Relaxed structures from a DFT study of Bi at the coincidence interface of Cu(111) with Ti(0001)

They can include metastable forms and reference structures, such as a clean host or a free molecule. Learned potentials proposed many of the starting structures, and made any amorphous part.

A periodic cell (BiCu83Ti36), relaxed in r2SCAN with the first 21 atoms held:
120
Lattice="7.5846 4.379 0 -7.5846 4.379 0 0 0 23.9018" pbc="T T T"
Ti -0.795 1.485 19.975
Ti -3.324 2.944 19.976
Ti 1.733 2.944 19.976
Ti -5.852 4.404 19.991
Ti -0.795 4.404 19.991
Ti 4.261 4.404 19.991
Ti -3.324 5.864 19.975
Ti 1.733 5.864 19.975
Ti -0.795 7.323 19.976
Cu -2.06 2.221 22.222
Cu 0.474 2.211 22.222
Cu 2.997 2.221 22.222
Cu -3.33 4.401 22.222
Cu 1.727 4.401 22.222
Cu 6.783 4.401 22.222
Cu -2.054 6.59 22.222
Cu 0.469 6.6 22.222
Cu 3.002 6.59 22.222
Cu -5.852 4.404 22.43
Cu -0.795 4.404 22.43
Cu 4.261 4.404 22.43
Cu -0.795 1.487 0.43
Cu -3.321 5.867 0.429
Cu 1.736 5.864 0.43
Cu 1.734 1.507 0.47
Cu -4.568 3.666 0.47
Cu -2.075 3.668 0.474
Cu 0.487 3.665 0.473
Cu 2.982 3.666 0.474
Cu 5.544 3.667 0.473
Cu -0.792 5.886 0.472
Cu 4.262 5.886 0.474
Cu 0.453 8.045 0.47
Cu 0.467 0.759 2.504
Cu -3.322 2.949 2.529
Cu -0.796 2.944 2.51
Cu 1.734 2.946 2.529
Cu 4.266 2.946 2.513
Cu -4.583 5.141 2.504
Cu -2.058 5.141 2.51
Cu 0.475 5.136 2.51
Cu 2.998 5.136 2.513
Cu 5.527 5.139 2.514
Cu -0.792 7.327 2.529
Cu 1.737 7.322 2.504
Cu -5.847 4.408 4.549
Cu -2.062 2.221 4.573
Cu 0.467 2.216 4.564
Cu 3.004 2.219 4.567
Cu -3.319 4.416 4.564
Cu -0.791 4.408 4.562
Cu 1.738 4.404 4.573
Cu 4.266 4.408 4.577
Cu 6.792 4.413 4.566
Cu -2.051 6.602 4.573
Cu 0.478 6.595 4.565
Cu 2.998 6.595 4.566
Cu -0.807 1.499 6.617
Cu 1.738 1.492 6.605
Cu -4.578 3.683 6.605
Cu -2.055 3.686 6.619
Cu 0.474 3.676 6.62
Cu 3.01 3.673 6.635
Cu 5.538 3.69 6.636
Cu -3.301 5.885 6.617
Cu -0.782 5.872 6.62
Cu 1.744 5.852 6.618
Cu 4.258 5.871 6.636
Cu 0.477 8.058 6.605
Cu 0.427 0.774 8.615
Cu -4.544 5.182 8.616
Cu 1.757 7.281 8.617
Cu -3.316 2.945 8.686
Cu -0.788 2.971 8.675
Cu 1.75 2.957 8.684
Cu 4.295 2.965 8.711
Cu -2.034 5.133 8.675
Cu 0.46 5.133 8.677
Cu 3.004 5.114 8.71
Cu 5.509 5.159 8.711
Cu -0.793 7.338 8.686
Cu 0.439 2.254 10.732
Cu -3.27 4.438 10.737
Cu 0.472 6.553 10.742
Cu -2.009 2.322 10.78
Cu 1.638 4.403 10.775
Cu -1.985 6.518 10.774
Cu 3.098 2.393 10.858
Bi -5.845 4.413 10.889
Cu -0.786 4.411 10.895
Cu 4.268 4.409 10.851
Cu 6.601 4.411 10.855
Cu 3.111 6.435 10.852
Ti -2.5 1.445 13.08
Ti 0.025 2.997 13.128
Ti 5.087 2.975 13.08
Ti -2.416 4.387 13.132
Ti 2.617 4.396 13.083
Ti 0.01 5.81 13.132
Ti -5.004 2.924 13.215
Ti -7.547 4.397 13.219
Ti -4.995 5.869 13.22
Ti 4.261 4.399 15.343
Ti -0.813 1.506 15.355
Ti -3.302 2.936 15.361
Ti 1.72 2.961 15.361
Ti -5.851 4.399 15.415
Ti -0.795 4.399 15.406
Ti 1.719 5.836 15.358
Ti -3.294 5.864 15.358
Ti -0.812 7.299 15.362
Ti -2.485 1.467 17.753
Ti -5.012 2.949 17.765
Ti 0.046 2.95 17.759
Ti 5.1 2.954 17.754
Ti -7.522 4.402 17.764
Ti -2.465 4.399 17.759
Ti 2.595 4.401 17.753
Ti -5.009 5.85 17.765
Ti 0.044 5.849 17.759

A periodic cell (BiCu83Ti36), relaxed in r2SCAN with the first 21 atoms held:
120
Lattice="7.5846 4.379 0 -7.5846 4.379 0 0 0 23.9018" pbc="T T T"
Ti -0.795 1.485 19.975
Ti -3.324 2.944 19.976
Ti 1.733 2.944 19.976
Ti -5.852 4.404 19.991
Ti -0.795 4.404 19.991
Ti 4.261 4.404 19.991
Ti -3.324 5.864 19.975
Ti 1.733 5.864 19.975
Ti -0.795 7.323 19.976
Cu -2.06 2.221 22.222
Cu 0.474 2.211 22.222
Cu 2.997 2.221 22.222
Cu -3.33 4.401 22.222
Cu 1.727 4.401 22.222
Cu 6.783 4.401 22.222
Cu -2.054 6.59 22.222
Cu 0.469 6.6 22.222
Cu 3.002 6.59 22.222
Cu -5.852 4.404 22.43
Cu -0.795 4.404 22.43
Cu 4.261 4.404 22.43
Cu -0.782 1.497 0.427
Cu -3.313 5.878 0.433
Cu 1.749 5.879 0.432
Cu 1.745 1.518 0.47
Cu -4.561 3.679 0.475
Cu -2.067 3.677 0.469
Cu 0.501 3.678 0.466
Cu 2.994 3.679 0.478
Cu 5.555 3.675 0.474
Cu -0.783 5.895 0.469
Cu 4.275 5.897 0.469
Cu 0.463 8.054 0.478
Cu 0.489 0.777 2.508
Cu -3.301 2.972 2.525
Cu -0.77 2.965 2.496
Cu 1.757 2.971 2.525
Cu 4.285 2.965 2.519
Cu -4.57 5.164 2.514
Cu -2.041 5.158 2.505
Cu 0.498 5.161 2.502
Cu 3.028 5.164 2.514
Cu 5.553 5.157 2.505
Cu -0.773 7.338 2.534
Cu 1.756 7.344 2.52
Cu -0.758 4.442 4.543
Cu -2.023 2.248 4.552
Cu 0.503 2.247 4.554
Cu 3.025 2.257 4.581
Cu -5.825 4.439 4.58
Cu 4.306 4.44 4.574
Cu 6.824 4.42 4.56
Cu -3.307 4.453 4.559
Cu 1.787 4.454 4.556
Cu -2.033 6.617 4.58
Cu 0.508 6.62 4.582
Cu 3.037 6.637 4.578
Cu -0.75 1.473 6.567
Cu 1.774 1.532 6.64
Cu -4.552 3.733 6.641
Cu -2.055 3.747 6.555
Cu 3.059 3.728 6.634
Cu 5.571 3.705 6.635
Cu 0.563 3.752 6.554
Cu -3.296 5.919 6.645
Cu -0.752 5.912 6.632
Cu 1.796 5.92 6.639
Cu 4.305 5.913 6.632
Cu 0.519 8.083 6.642
Cu -3.361 2.999 8.723
Cu 1.917 2.99 8.734
Cu 4.337 3.007 8.732
Cu 5.496 5.116 8.72
Cu -4.535 5.198 8.732
Cu 3.045 5.17 8.719
Cu -2.057 5.274 8.716
Cu 0.556 5.319 8.719
Cu -0.737 7.397 8.718
Cu 1.813 7.379 8.732
Cu 0.596 0.699 8.752
Bi -0.707 2.999 8.809
Cu -3.352 4.494 10.819
Cu 1.692 4.483 10.79
Cu 6.741 4.5 10.805
Cu -1.92 6.615 10.805
Cu 3.11 6.561 10.81
Cu 3.155 2.364 10.866
Cu -5.757 4.411 10.905
Cu 4.315 4.473 10.919
Cu 0.569 6.752 10.863
Cu 0.707 2.136 11.003
Cu -1.994 2.378 11.06
Cu -0.74 4.53 11.064
Ti -5.032 2.945 13.118
Ti 5.054 2.937 13.12
Ti 2.582 4.331 13.102
Ti -7.506 4.389 13.101
Ti -2.469 4.37 13.149
Ti -5.064 5.81 13.134
Ti -0.047 2.963 13.197
Ti 0.028 5.838 13.167
Ti 5.038 5.755 13.213
Ti 1.752 5.83 15.34
Ti -0.828 7.339 15.345
Ti -0.798 1.445 15.373
Ti -3.335 2.944 15.368
Ti 1.707 2.932 15.36
Ti 4.206 4.345 15.402
Ti -5.884 4.361 15.372
Ti -0.833 4.403 15.41
Ti -3.341 5.84 15.354
Ti -2.495 1.458 17.76
Ti -5.018 2.941 17.759
Ti 0.03 2.946 17.768
Ti -7.529 4.394 17.763
Ti -2.477 4.394 17.769
Ti 2.574 4.39 17.762
Ti -5.024 5.842 17.752
Ti 0.042 5.851 17.756
Ti -2.489 7.316 17.758

A periodic cell (BiCu83Ti36), relaxed in r2SCAN with the first 21 atoms held:
120
Lattice="7.5846 4.379 0 -7.5846 4.379 0 0 0 23.9018" pbc="T T T"
Ti -0.795 1.485 19.975
Ti -3.324 2.944 19.976
Ti 1.733 2.944 19.976
Ti -5.852 4.404 19.991
Ti -0.795 4.404 19.991
Ti 4.261 4.404 19.991
Ti -3.324 5.864 19.975
Ti 1.733 5.864 19.975
Ti -0.795 7.323 19.976
Cu -2.06 2.221 22.222
Cu 0.474 2.211 22.222
Cu 2.997 2.221 22.222
Cu -3.33 4.401 22.222
Cu 1.727 4.401 22.222
Cu 6.783 4.401 22.222
Cu -2.054 6.59 22.222
Cu 0.469 6.6 22.222
Cu 3.002 6.59 22.222
Cu -5.852 4.404 22.43
Cu -0.795 4.404 22.43
Cu 4.261 4.404 22.43
Cu -0.793 1.486 0.429
Cu -3.323 5.865 0.429
Cu 1.735 5.863 0.429
Cu 1.735 1.505 0.468
Cu -4.569 3.662 0.474
Cu -2.077 3.667 0.474
Cu 0.487 3.665 0.468
Cu 2.982 3.665 0.469
Cu 5.546 3.666 0.474
Cu -0.796 5.886 0.475
Cu 4.266 5.885 0.474
Cu 0.453 8.041 0.475
Cu 0.472 0.754 2.506
Cu -3.32 2.946 2.536
Cu -0.792 2.946 2.505
Cu 1.736 2.947 2.516
Cu 4.268 2.945 2.505
Cu -4.584 5.134 2.505
Cu -2.066 5.141 2.513
Cu 0.471 5.137 2.506
Cu 3.003 5.135 2.505
Cu 5.54 5.141 2.513
Cu -0.792 7.325 2.54
Cu 1.736 7.311 2.512
Cu 0.471 2.215 4.55
Cu -2.046 2.223 4.578
Cu 3.007 2.214 4.55
Cu -5.847 4.383 4.551
Cu -3.328 4.41 4.579
Cu -0.807 4.418 4.551
Cu 1.74 4.412 4.551
Cu 4.288 4.415 4.551
Cu 6.804 4.41 4.583
Cu -2.06 6.601 4.583
Cu 0.473 6.587 4.585
Cu 3.005 6.585 4.578
Cu 1.74 1.434 6.553
Cu -0.784 1.485 6.645
Cu -4.581 3.663 6.629
Cu -2.063 3.685 6.629
Cu 0.432 3.706 6.553
Cu 3.054 3.702 6.553
Cu 5.545 3.685 6.641
Cu -3.314 5.87 6.646
Cu -0.8 5.872 6.642
Cu 1.738 5.865 6.646
Cu 4.283 5.872 6.629
Cu 0.479 8.042 6.642
Cu -3.314 2.947 8.704
Cu -0.881 2.952 8.715
Cu -4.538 5.05 8.716
Cu -2.053 5.114 8.722
Cu 5.518 5.148 8.72
Cu 3.063 5.214 8.717
Cu -0.787 7.326 8.714
Cu 1.761 7.333 8.722
Cu 0.417 0.646 8.76
Bi 1.742 2.949 8.808
Cu 4.397 2.949 8.76
Cu 0.411 5.244 8.761
Cu -2.034 2.282 10.806
Cu -3.385 4.388 10.807
Cu 6.642 4.375 10.826
Cu -1.946 6.475 10.827
Cu 3.056 6.543 10.807
Cu 0.526 6.743 10.827
Cu -5.802 4.408 10.923
Cu -0.807 4.362 10.922
Cu 4.242 4.438 10.922
Cu 0.457 2.035 11.01
Cu 3.169 2.288 11.013
Cu 1.592 4.512 11.015
Ti -2.474 1.453 13.118
Ti -5.038 2.954 13.118
Ti 5.087 2.979 13.107
Ti -7.494 4.401 13.109
Ti -2.455 4.422 13.12
Ti 0.027 5.828 13.108
Ti 0.038 3.027 13.197
Ti 2.658 4.372 13.202
Ti -5.073 5.81 13.2
Ti -0.782 1.481 15.349
Ti -3.327 2.944 15.327
Ti -3.324 5.882 15.35
Ti 1.717 5.859 15.35
Ti -0.798 7.323 15.338
Ti 1.73 2.944 15.4
Ti -5.861 4.375 15.401
Ti -0.816 4.425 15.399
Ti 4.293 4.411 15.4
Ti -2.476 1.48 17.759
Ti -5.007 2.942 17.759
Ti 5.104 2.946 17.756
Ti 0.043 2.953 17.767
Ti -7.527 4.402 17.755
Ti -2.474 4.402 17.759
Ti 2.596 4.405 17.767
Ti -5.01 5.846 17.767
Ti 0.049 5.855 17.756

A periodic cell (BiCu84Ti36), relaxed in r2SCAN with the first 21 atoms held:
121
Lattice="7.5846 4.379 0 -7.5846 4.379 0 0 0 23.9018" pbc="T T T"
Ti -0.795 1.485 19.975
Ti -3.324 2.944 19.976
Ti 1.733 2.944 19.976
Ti -5.852 4.404 19.991
Ti -0.795 4.404 19.991
Ti 4.261 4.404 19.991
Ti -3.324 5.864 19.975
Ti 1.733 5.864 19.975
Ti -0.795 7.323 19.976
Cu -2.06 2.221 22.222
Cu 0.474 2.211 22.222
Cu 2.997 2.221 22.222
Cu -3.33 4.401 22.222
Cu 1.727 4.401 22.222
Cu 6.783 4.401 22.222
Cu -2.054 6.59 22.222
Cu 0.469 6.6 22.222
Cu 3.002 6.59 22.222
Cu -5.852 4.404 22.43
Cu -0.795 4.404 22.43
Cu 4.261 4.404 22.43
Cu -0.784 1.484 0.425
Cu -3.311 5.864 0.417
Cu 1.744 5.864 0.419
Cu 1.745 1.505 0.462
Cu -4.555 3.663 0.459
Cu -2.065 3.662 0.466
Cu 0.496 3.663 0.462
Cu 2.987 3.663 0.464
Cu 5.553 3.665 0.458
Cu -0.784 5.887 0.459
Cu 4.272 5.884 0.462
Cu 0.463 8.044 0.461
Cu 0.489 0.757 2.494
Cu -3.3 2.939 2.516
Cu -0.776 2.937 2.502
Cu 1.745 2.942 2.516
Cu 4.278 2.941 2.485
Cu -4.561 5.134 2.485
Cu -2.039 5.135 2.486
Cu 0.487 5.137 2.486
Cu 3.009 5.132 2.491
Cu 5.544 5.133 2.494
Cu -0.774 7.33 2.503
Cu 1.758 7.322 2.485
Cu 3.025 2.215 4.531
Cu -5.813 4.409 4.532
Cu -3.286 4.402 4.532
Cu -0.767 4.401 4.538
Cu 1.743 4.406 4.543
Cu 4.28 4.404 4.534
Cu 6.822 4.417 4.545
Cu -2.026 6.6 4.52
Cu 0.505 6.604 4.525
Cu 3.025 6.587 4.541
Cu -2.027 2.201 4.564
Cu 0.49 2.208 4.568
Cu -3.269 5.872 6.542
Cu 1.778 1.491 6.592
Cu -4.533 3.665 6.566
Cu -2.011 3.659 6.59
Cu 0.492 3.668 6.619
Cu 3.005 3.685 6.567
Cu 5.553 3.704 6.555
Cu -0.732 5.869 6.55
Cu 1.765 5.864 6.585
Cu 4.297 5.856 6.609
Cu 0.526 8.076 6.574
Cu -0.759 1.484 6.666
Cu 4.257 2.98 8.536
Cu -0.801 7.354 8.509
Cu -3.251 2.944 8.645
Cu -4.5 5.104 8.56
Cu -1.959 5.148 8.55
Cu 1.805 7.295 8.602
Cu 0.55 0.761 8.684
Cu 1.789 2.928 8.668
Cu 0.546 5.116 8.667
Cu 3.035 5.154 8.655
Cu 5.545 5.169 8.741
Cu -0.71 2.963 8.75
Cu -2.975 4.422 10.607
Cu -2.316 6.673 10.565
Cu 2.964 1.911 10.662
Cu -5.176 3.997 10.739
Cu 3.653 4.11 10.785
Cu 1.854 5.705 10.838
Cu -0.673 4.921 10.863
Cu -3.575 2.107 10.964
Cu 1.195 3.511 10.971
Bi 0.083 7.448 10.966
Cu 0.635 1.284 11.12
Cu -1.308 2.707 11.072
Cu 5.835 4.796 11.149
Ti 2.537 1.479 13.111
Ti -2.505 4.354 13.089
Ti 2.599 4.383 13.13
Ti -2.482 7.317 13.069
Ti 2.509 7.303 13.117
Ti 0.027 2.921 13.226
Ti -2.518 1.521 13.28
Ti 0.05 5.728 13.255
Ti -0.036 0.102 13.381
Ti -3.325 5.877 15.329
Ti 1.706 2.942 15.377
Ti -3.4 2.981 15.396
Ti 4.286 4.338 15.379
Ti -5.835 4.405 15.396
Ti -0.87 4.353 15.422
Ti 1.763 5.851 15.382
Ti -0.844 7.277 15.41
Ti -0.83 1.533 15.519
Ti -2.524 1.475 17.774
Ti 5.098 2.95 17.761
Ti -5.034 2.962 17.779
Ti 0.049 2.974 17.793
Ti -7.52 4.388 17.779
Ti -2.475 4.401 17.756
Ti 2.602 4.394 17.763
Ti -5.02 5.844 17.751
Ti 0.037 5.835 17.77

A periodic cell (BiCu83Ti36), relaxed in r2SCAN with the first 21 atoms held:
120
Lattice="7.5846 4.379 0 -7.5846 4.379 0 0 0 23.9018" pbc="T T T"
Ti -0.795 1.485 19.975
Ti -3.324 2.944 19.976
Ti 1.733 2.944 19.976
Ti -5.852 4.404 19.991
Ti -0.795 4.404 19.991
Ti 4.261 4.404 19.991
Ti -3.324 5.864 19.975
Ti 1.733 5.864 19.975
Ti -0.795 7.323 19.976
Cu -2.06 2.221 22.222
Cu 0.474 2.211 22.222
Cu 2.997 2.221 22.222
Cu -3.33 4.401 22.222
Cu 1.727 4.401 22.222
Cu 6.783 4.401 22.222
Cu -2.054 6.59 22.222
Cu 0.469 6.6 22.222
Cu 3.002 6.59 22.222
Cu -5.852 4.404 22.43
Cu -0.795 4.404 22.43
Cu 4.261 4.404 22.43
Cu -0.785 1.475 0.43
Cu -3.313 5.854 0.434
Cu 1.745 5.853 0.433
Cu 1.744 1.496 0.473
Cu -4.561 3.655 0.473
Cu -2.067 3.656 0.475
Cu 0.496 3.656 0.471
Cu 2.991 3.656 0.475
Cu 5.553 3.655 0.472
Cu -0.785 5.875 0.477
Cu 4.271 5.876 0.476
Cu 0.461 8.033 0.474
Cu 0.486 0.737 2.509
Cu -3.306 2.932 2.534
Cu -0.776 2.924 2.508
Cu 1.753 2.928 2.528
Cu 4.281 2.926 2.515
Cu -4.568 5.119 2.513
Cu -2.044 5.119 2.517
Cu 0.49 5.118 2.513
Cu 3.016 5.119 2.516
Cu 5.546 5.119 2.511
Cu -0.778 7.305 2.535
Cu 1.75 7.301 2.512
Cu -2.029 2.191 4.571
Cu 0.495 2.188 4.563
Cu 3.027 2.189 4.574
Cu -5.825 4.377 4.566
Cu -3.3 4.387 4.58
Cu -0.768 4.377 4.564
Cu 1.764 4.381 4.569
Cu 4.294 4.382 4.572
Cu 6.819 4.382 4.569
Cu -2.036 6.569 4.58
Cu 0.497 6.565 4.576
Cu 3.022 6.571 4.573
Cu -0.756 1.454 6.624
Cu 1.77 1.452 6.62
Cu 0.512 3.644 6.613
Cu 3.052 3.646 6.618
Cu -4.555 3.65 6.63
Cu -2.028 3.651 6.619
Cu 5.572 3.651 6.631
Cu -0.766 5.826 6.624
Cu 1.775 5.828 6.629
Cu 4.299 5.839 6.626
Cu 0.508 8.008 6.622
Cu -3.287 5.838 6.652
Cu 0.505 0.651 8.649
Cu -0.762 2.932 8.637
Cu 1.824 2.93 8.639
Cu -3.295 2.915 8.675
Cu 4.349 2.921 8.705
Cu -4.551 5.111 8.706
Cu -2.018 5.079 8.715
Cu 0.489 5.113 8.674
Cu 3.053 5.087 8.684
Cu 5.55 5.109 8.695
Cu -0.755 7.266 8.685
Cu 1.8 7.273 8.689
Cu -2.057 2.279 10.736
Cu 1.733 4.476 10.719
Cu 3.269 2.26 10.823
Cu 6.637 4.219 10.794
Cu -3.346 4.352 10.765
Cu -1.932 6.425 10.827
Cu 3.105 6.478 10.812
Cu 0.557 6.613 10.769
Bi 0.601 2.046 10.932
Cu -5.715 4.203 10.883
Cu -0.758 4.395 10.912
Cu 4.282 4.4 10.869
Ti -5.015 2.934 13.141
Ti 5.075 2.994 13.118
Ti -7.488 4.363 13.127
Ti -2.463 4.445 13.101
Ti 2.616 4.377 13.084
Ti -5.011 5.793 13.146
Ti 5.073 5.817 13.086
Ti -0.014 5.868 13.1
Ti -0.059 3.11 13.344
Ti -3.268 2.957 15.326
Ti 1.688 5.812 15.32
Ti -0.825 1.438 15.353
Ti 1.774 2.942 15.363
Ti -5.863 4.402 15.384
Ti 4.225 4.449 15.371
Ti -3.346 5.868 15.357
Ti -0.794 7.343 15.358
Ti -0.861 4.504 15.455
Ti -5.011 2.944 17.738
Ti 0.036 2.96 17.749
Ti 5.096 2.958 17.741
Ti -2.483 1.479 17.757
Ti -7.525 4.411 17.766
Ti -2.49 4.412 17.769
Ti 2.58 4.402 17.758
Ti -5.021 5.855 17.768
Ti 0.044 5.875 17.767

A slab (BiCu84Ti36, net moment 10 μB), relaxed in r2SCAN with the first 21 atoms held:
121
Lattice="7.5846 4.379 0 -7.5846 4.379 0 0 0 34.55" pbc="T T F"
Ti -0.796 1.485 13.37
Ti -3.325 2.944 13.371
Ti 1.732 2.944 13.371
Ti -5.853 4.404 13.387
Ti -0.796 4.404 13.387
Ti 4.26 4.404 13.387
Ti -3.324 5.863 13.37
Ti 1.732 5.863 13.37
Ti -0.796 7.323 13.371
Cu -2.06 2.221 15.617
Cu 0.474 2.211 15.617
Cu 2.997 2.221 15.617
Cu -3.33 4.401 15.617
Cu 1.726 4.401 15.617
Cu 6.783 4.401 15.617
Cu -2.054 6.59 15.617
Cu 0.468 6.6 15.617
Cu 3.002 6.59 15.617
Cu -5.853 4.404 15.825
Cu -0.796 4.404 15.825
Cu 4.26 4.404 15.825
Bi -2.468 7.323 4.354
Ti 2.638 1.528 6.382
Ti 2.633 4.378 6.379
Ti 7.563 4.371 6.38
Ti -2.49 4.484 6.379
Ti 5.099 5.801 6.378
Ti -0.018 5.913 6.378
Ti -5.01 2.948 6.63
Ti 0.046 2.949 6.661
Ti 5.101 2.948 7.01
Ti -0.88 1.351 8.713
Ti -3.18 2.951 8.682
Ti 1.892 2.951 8.713
Ti -5.929 4.537 8.679
Ti -0.879 4.549 8.709
Ti 1.655 5.743 8.682
Ti 4.15 4.596 8.827
Ti -3.434 5.684 8.838
Ti -0.585 7.329 8.838
Ti 5.091 2.965 11.037
Ti -5.019 2.961 11.072
Ti 0.038 2.961 11.086
Ti -2.488 1.478 11.169
Ti -7.51 4.416 11.168
Ti -2.454 4.387 11.167
Ti 2.583 4.405 11.168
Ti -5.036 5.845 11.168
Ti 0.045 5.833 11.167
Cu -0.791 1.486 17.744
Cu -3.32 5.866 17.744
Cu 1.737 5.866 17.744
Cu 1.736 1.506 17.785
Cu -4.568 3.666 17.784
Cu -2.073 3.667 17.786
Cu 0.488 3.666 17.784
Cu 2.984 3.667 17.787
Cu 5.544 3.666 17.784
Cu -0.792 5.885 17.785
Cu 4.264 5.885 17.785
Cu 0.456 8.046 17.787
Cu 0.47 0.758 19.836
Cu -0.791 2.943 19.836
Cu 4.265 2.943 19.836
Cu -4.582 5.137 19.835
Cu -2.058 5.137 19.836
Cu 0.474 5.137 19.835
Cu 2.999 5.137 19.836
Cu 5.531 5.137 19.835
Cu 1.737 7.322 19.836
Cu -3.32 2.947 19.854
Cu 1.736 2.947 19.853
Cu -0.792 7.326 19.854
Cu -2.055 2.215 21.907
Cu 0.471 2.216 21.907
Cu 3.001 2.216 21.907
Cu -5.849 4.406 21.902
Cu -3.321 4.407 21.907
Cu -0.792 4.406 21.902
Cu 1.736 4.407 21.907
Cu 4.264 4.406 21.902
Cu 6.792 4.407 21.907
Cu -2.057 6.595 21.907
Cu 0.473 6.594 21.907
Cu 2.999 6.595 21.907
Cu -0.789 1.488 23.973
Cu 1.739 1.488 23.971
Cu -4.582 3.678 23.971
Cu -2.053 3.678 23.971
Cu 0.474 3.678 23.971
Cu 3.003 3.678 23.971
Cu 5.531 3.678 23.971
Cu -3.317 5.867 23.973
Cu -0.789 5.867 23.971
Cu 1.739 5.867 23.973
Cu 4.267 5.867 23.971
Cu 0.475 8.056 23.971
Cu 0.478 0.76 26.031
Cu -3.315 2.949 26.03
Cu -0.786 2.95 26.031
Cu 1.742 2.949 26.03
Cu 4.27 2.95 26.031
Cu -4.579 5.139 26.03
Cu -2.05 5.139 26.031
Cu 0.478 5.139 26.031
Cu 3.006 5.139 26.031
Cu 5.534 5.139 26.03
Cu -0.787 7.328 26.03
Cu 1.742 7.329 26.03
Cu -2.051 2.219 28.072
Cu 0.477 2.219 28.073
Cu 3.006 2.219 28.072
Cu -5.843 4.409 28.072
Cu -3.315 4.409 28.073
Cu -0.787 4.409 28.072
Cu 1.742 4.409 28.073
Cu 4.27 4.409 28.072
Cu 6.798 4.409 28.073
Cu -2.051 6.598 28.073
Cu 0.477 6.598 28.072
Cu 3.006 6.598 28.073

A slab (BiCu83Ti36, net moment 9.8 μB), relaxed in r2SCAN with the first 21 atoms held:
120
Lattice="7.5846 4.379 0 -7.5846 4.379 0 0 0 34.55" pbc="T T F"
Ti -0.796 1.485 13.37
Ti -3.325 2.944 13.371
Ti 1.732 2.944 13.371
Ti -5.853 4.404 13.387
Ti -0.796 4.404 13.387
Ti 4.26 4.404 13.387
Ti -3.324 5.863 13.37
Ti 1.732 5.863 13.37
Ti -0.796 7.323 13.371
Cu -2.06 2.221 15.617
Cu 0.474 2.211 15.617
Cu 2.997 2.221 15.617
Cu -3.33 4.401 15.617
Cu 1.726 4.401 15.617
Cu 6.783 4.401 15.617
Cu -2.054 6.59 15.617
Cu 0.468 6.6 15.617
Cu 3.002 6.59 15.617
Cu -5.853 4.404 15.825
Cu -0.796 4.404 15.825
Cu 4.26 4.404 15.825
Ti -2.479 1.487 6.495
Ti -5.008 2.94 6.492
Ti 0.049 2.94 6.492
Ti -7.54 4.403 6.496
Ti -2.484 4.404 6.496
Ti 2.572 4.403 6.496
Ti -5.008 5.866 6.496
Ti 0.049 5.865 6.496
Ti -2.479 7.319 6.492
Ti -0.795 1.485 8.696
Ti -3.326 2.943 8.696
Ti 1.731 2.943 8.696
Ti -5.85 4.401 8.69
Ti -0.794 4.401 8.691
Ti 4.262 4.402 8.69
Ti -3.323 5.865 8.696
Ti 1.734 5.864 8.696
Ti -0.797 7.322 8.696
Ti -2.491 1.469 11.145
Ti -5.018 2.96 11.145
Ti 0.039 2.96 11.145
Ti 5.095 2.96 11.145
Ti -7.519 4.403 11.146
Ti -2.463 4.402 11.146
Ti 2.594 4.402 11.145
Ti -5.019 5.848 11.146
Ti 0.037 5.847 11.146
Cu -0.793 1.486 17.744
Cu -3.321 5.866 17.744
Cu 1.736 5.864 17.744
Cu 1.737 1.505 17.785
Cu -4.57 3.665 17.784
Cu -2.075 3.667 17.784
Cu 0.487 3.667 17.785
Cu 2.984 3.667 17.785
Cu 5.544 3.665 17.785
Cu -0.794 5.883 17.785
Cu 4.263 5.885 17.785
Cu 0.454 8.044 17.784
Cu 0.469 0.756 19.833
Cu -0.793 2.943 19.833
Cu 4.264 2.943 19.835
Cu -4.582 5.136 19.837
Cu -2.059 5.135 19.836
Cu 0.473 5.138 19.837
Cu 2.998 5.137 19.835
Cu 5.528 5.136 19.835
Cu 1.735 7.322 19.836
Cu -3.321 2.947 19.853
Cu 1.736 2.946 19.852
Cu -0.792 7.324 19.853
Cu -2.053 2.215 21.907
Cu 0.472 2.216 21.903
Cu 3.001 2.215 21.907
Cu -5.847 4.408 21.903
Cu -3.316 4.405 21.91
Cu -0.789 4.405 21.903
Cu 1.736 4.407 21.907
Cu 4.261 4.404 21.905
Cu 6.793 4.41 21.907
Cu -2.057 6.595 21.899
Cu 0.474 6.599 21.91
Cu 3 6.594 21.899
Cu -0.788 1.488 23.975
Cu 1.735 1.488 23.974
Cu -4.58 3.675 23.964
Cu -2.047 3.672 23.975
Cu 0.473 3.674 23.974
Cu 2.994 3.672 23.977
Cu 5.527 3.674 23.966
Cu -3.314 5.863 23.967
Cu -0.791 5.869 23.964
Cu 1.737 5.872 23.967
Cu 4.262 5.865 23.966
Cu 0.474 8.064 23.975
Cu -3.308 2.945 26.02
Cu 4.262 2.946 26.019
Cu -4.581 5.139 26.019
Cu -2.045 5.135 26.021
Cu 0.477 5.136 26.019
Cu 2.999 5.133 26.02
Cu 5.535 5.139 26.019
Cu -0.786 7.335 26.02
Cu 1.742 7.335 26.021
Cu 0.477 0.781 26.055
Cu -0.768 2.938 26.055
Cu 1.722 2.938 26.055
Cu -3.312 4.408 28.049
Cu 0.478 6.601 28.049
Cu -2.084 2.218 28.072
Cu 3.041 2.217 28.073
Cu -5.824 4.382 28.072
Cu -0.8 4.438 28.072
Cu 1.758 4.439 28.073
Cu 4.268 4.408 28.051
Cu 6.78 4.38 28.072
Cu -2.05 6.598 28.055
Cu 3.006 6.599 28.055
Bi 0.479 2.22 29.074
